amorphous InGaZnO4 of low density (5.24 g/cm³), O atom (bonded to 1 In and 2 Ga at 1.81 to 2.08 Å), defect-free, quenched sample 5
functional: r2SCAN with semicore states
remark: such values missed their lab check; a learned potential made the glass
quadrupole coupling C_Q of ¹⁷O: 5.81 MHz